First-principles data

hybrid DFT (HSE06) predicts that WLa<sub>3</sub>O<sub>7</sub> (P2<sub>1</sub>/m) has a high-frequency relative permittivity of 4.63, a RI of 2.15, a Δn of 0.156, an optical reflectivity at photon energies below E<sub>g</sub> of 0.134 and an electronic polarizability of 21.4 Å³ per formula unit.